rSCAN run on Al5Ga3P7Sb (Cm) (remark: doubtful: it includes the strain energy of another functional's geometry) finished: alloy formation enthalpy from the Cm parent compounds Ga8P7Sb and Al8P7Sb = 5.464 meV per atom